{"compound": "the reaction Cu(P(CH3)3)(Cp)* → Cu(Cp)* + P(CH3)3* on Al/Cu-terminated θ-CuAl2(101)", "method": "rev-vdW-DF2", "remark": "this method puts whole depositions too far uphill; a bond is so stretched that an adsorbate may be little more than its pieces", "reaction energy relative to isolated adsorbed species, without coadsorbate interactions [eV]": -0.75}
{"compound": "H at an interstitial site in amorphous In-Hf-Zn oxide (In:Hf:Zn = 3:1:2 at. ratio)", "system": "145-atom sample no. 5", "method": "HSE06", "remark": "a learned potential made the glass; the activation energy is too high, to judge by measurements on In-Ga-Zn oxides", "long-range migration barrier from the lowest-energy site, charge state +1 [eV]": 1.28}
{"compound": "TiN(111), with a full layer of NH in the places of the next N", "system": "reaction N-H* + TiF4 → N-TiF3* + HF (first ligand exchange), 0.93 nm² cell", "method": "RPBE//r²SCAN+rVV10", "remark": "r2SCAN+rVV10 missed its lab check on barriers; a higher saddle may lie on the way; the saddle covers only a later part of the step; the saddle covers only part of the step", "backward barrier from the adsorbed products [eV]": 0.16}
{"compound": "reaction Al(CH3CH(CH2)CH3)(EtCp)* → Al(CH3CH(CH2)CH3)* + (EtCp)* on Al-terminated NiAl(100)", "method": "harmonic transition-state theory on optB88-vdW//rev-vdW-DF2", "remark": "the same calculation in rev-vdW-DF2 missed its lab check on barriers; no saddle, as the path falls straight to the products", "300 °C reverse rate constant per site at unit coverages, log10(k/s⁻¹)": 0.8}
{"compound": "α-quartz SiO2(10-10), vicinal silanol density 7.6 nm⁻²", "system": "band of the bend of OH bonded to Hf and Si (the lower in wavenumber of 2 such; one mode per cell) at the reacting site after the step O-H* + HfCl4 → O-HfCl3* + HCl, 1.3 nm² cell", "method": "rev-vdW-DF2", "remark": "such values missed their lab check in r2SCAN+rVV10; the product may have lower forms", "harmonic vibrational wavenumber ν̃ [cm⁻¹]": 972}
{"compound": "wurtzite AlN", "space_group": "P63mc", "system": "Ca_Al–V_N, charge -1, spin 1/2, about C1 symmetry", "method": "DD-PBE0 on HSE06 geometries", "total aluminum spin population [electrons]": 0.61, "total calcium spin population [electrons]": 0.14, "total nitrogen spin population [electrons]": 0.25}
{"compound": "4H-SiC", "space_group": "P63mc", "system": "vanadium (V, which isn't a vacancy) on Si's site next to interstitial C, 4H polytype, charge +1, spin 1, on the quasi-cubic site of Si, about C3v symmetry, nucleus: V with 5 C at 1.75 to 2.24 Å and 3 Si at 2.58 Å, part of the defect and with the most spin", "method": "PBEsol on HSE06 geometries", "remark": "transition-metal guests' couplings missed their lab check; the ground state is unsure; the orbital term is left out, and may be large", "axial anisotropy (A_∥ − A_iso)/2 of the ⁵¹V hyperfine tensor [MHz]": 4.32}
{"compound": "2L-WS2 on 1L-MoS2 (AbA CaC AbA stacking)", "system": "sites lettered from the bottom, anions in capitals, strained to a common lattice", "method": "optB86b-vdW", "remark": "not checked against measurements; this method probably binds layers somewhat too strongly", "interlayer binding energy per interface [meV/Å²]": 25.02}
{"compound": "polar orthorhombic (Pca21) ZrO2 with Mg on 6.25% of the cation sites and Ta on 12.5% of the cation sites", "system": "stress-free, one quasi-random Zr26Ta4Mg2O64 cell, single domain, axis 1 the long one and 3 along the polarization as counted from fluorite", "method": "PBEsol", "remark": "not checked against measurements", "stiffness coefficient C11 [GPa]": 334, "stiffness coefficient C22 [GPa]": 361, "stiffness coefficient C33 [GPa]": 355, "stiffness coefficient C23 [GPa]": 119, "stiffness coefficient C13 [GPa]": 97, "stiffness coefficient C12 [GPa]": 130}
{"compound": "hydroxylated α-Al2O3(0001), with 5.1 terminal OH and 5.1 bridging OH per nm²", "system": "Cl atom (in BCl2; bonded to B; one of 2 alike) of reacted BCl3 (split into BCl2 (on O) and Cl (on Al)), coverage 0.73 per nm²", "method": "r²SCAN on r²SCAN+rVV10 geometries", "remark": "other products may be lower", "Cl Bader charge (ground state) [e]": -0.72, "Bader atomic charge q(Cl) in the core-hole final state, hole charge counted [e]": 0.06, "increase in the adsorbate's Bader electron population with the core hole (an overestimate of the charge transfer)": 0.14, "range of initial-state Cl 2p3/2 core-level shifts among like atoms (max − min) [eV]": 0.07}
{"compound": "Ta(CH3)3Cl2* → Ta(CH2)(CH3)2Cl2* + H* step on TaSi2(10-12) with Si termination and 13.8 H per nm² preadsorbed", "system": "1.53 nm² cell", "method": "harmonic transition-state theory on r²SCAN+rVV10//rev-vdW-DF2", "remark": "the same calculation in rev-vdW-DF2 missed its lab check on clean surfaces' barriers; the surface itself rearranges; may be too fast, as any rise to the separated fragments isn't counted", "log10 k_fwd (s⁻¹) at 200 °C": -7.1, "log10 k_fwd (s⁻¹) at 300 °C": -3.8, "log10 k_fwd (s⁻¹) at 400 °C": -1.5, "log10 of the reactive sticking coefficient at 300 °C, neglecting site blocking by the layer": -16.4}
{"compound": "WN", "space_group": "Pm-3m", "system": "Os migration by the interstitial mechanism", "method": "RPBE on r²SCAN geometries", "remark": "not checked against measurements; a lower, disordered structure isn't counted", "energy of the true interstitial relative to the lowest-energy configuration, in which it occupies a host site [eV]": 0.32}